DFT results

formula; symmetry; case; theory; remark; result
bare NiSi(010), in the setting Pnma, whose b is the shortest axis; -; "Cl atom (in Cl3MoO; bonded to Mo) of reacted MoOCl4 (split into Cl3MoO (on Ni and Si) and Cl (on Si)), coverage 0.89 per nm²"; r²SCAN ΔSCF on r²SCAN+rVV10 geometries; "its lab check passed, but had no case like this; the thin slab distorts; the surface is metastable, as it has a lower form; other products may be lower"; core-level Cl 2p3/2 binding energy (from the Fermi level, calibrated to one measured line) 197.97 eV
(101) face of alpha-cristobalite SiO2 carrying 4.9 hydroxyls per square nanometre as single silanols; -; "C atom (in C4H13N2Sn; bonded to 3 H and N; one of 4 alike) of the adsorbed product of the step O-Sn(NMe2)3* → O-SnH(NMe2)2* + MeN=CH2 (earlier: Sn(NMe2)4 binds at O-H and loses NMe2 as HNMe2), coverage 0.61 × 10¹⁴ cm⁻²"; r²SCAN on r²SCAN+rVV10 geometries; the product may have lower forms; "Bader charge of C (ground state) 0.33 e; Bader charge of C (with the core hole, counting its charge) -0.78 e; adsorbate's gain of Bader electrons with the core hole (which overstates the charge transfer) 0.09; range of the initial-state C 1s shifts over the like atoms (highest less lowest) 0.46 eV"
gaseous GeF4(PH3); -; name: tetrafluoro(phosphine)germanium; binary-encounter-Bethe (BEB) theory on Hartree-Fock orbitals with an ωB97M-V threshold; not checked against measurements; "total electron-impact ionization cross section at 12 eV 0.0362 Å²; total electron-impact ionization cross section at 15 eV 0.324 Å²; total electron-impact ionization cross section at 20 eV 1.53 Å²; total electron-impact ionization cross section at 30 eV 4.80 Å²; total electron-impact ionization cross section at 50 eV 8.17 Å²; total electron-impact ionization cross section at 70 eV 9.43 Å²"
orthorhombic HfSi2; #63; shear displacement by [100] across the (001) plane, cut between planes with d = 1.82 Å, axes chosen so that b > a > c; LDA on r²SCAN geometries; not checked against measurements; unstable stacking fault energy (also relaxed sideways) 1452 mJ/m²
adsorbed SiOH on Si-terminated tetragonal WSi2(112); -; -; r²SCAN+rVV10//rev-vdW-DF2; the same calculation in rev-vdW-DF2 missed its lab check; formation energy (against H2O(g), SiH4(g) and H2(g)) -1.08 eV
cyclo[CCHCH2CH2CHCHCHCH] on Si-terminated IrSi(011) (axes b < a < c); -; -; rev-vdW-DF2; this method missed its lab check; formation energy (against CH4(g) and H2(g)) 7.85 eV
clean Ru(0001); -; "TiCl4 adsorbed on a full inhibitor layer of acetic acid (bound by AcOH → C2H3O2* + ½ H2; 7.6 per nm²), less one molecule per cell,, 1.57 nm² surface unit cell"; transition-state theory on r²SCAN+rVV10; "not checked against measurements; with estimated vibrations"; "Arrhenius activation energy of molecular desorption (250 °C) 0.57 eV; log10 of the prefactor of molecular desorption in s⁻¹ (250 °C) 16.2; log10 of the rate constant of molecular desorption in s⁻¹ (150 °C) 9.4; log10 of the rate constant of molecular desorption in s⁻¹ (250 °C) 10.7; log10 of the rate constant of molecular desorption in s⁻¹ (350 °C) 11.6"
gas-phase ion-pair formation e⁻ + SnMe3(OiPr) → SnMe2(OiPr)⁺ + CH3⁻ + e⁻; -; -; PBE0-D3(BJ)//ωB97X-D3(BJ); not checked against measurements; thermochemical threshold energy at 0 K 9.28 eV